r2SCAN meta-GGA gives hexagonal SrLa<sub>2</sub>Ga<sub>6</sub> in P6/mmm an energy of formation of -0.74 eV/atom.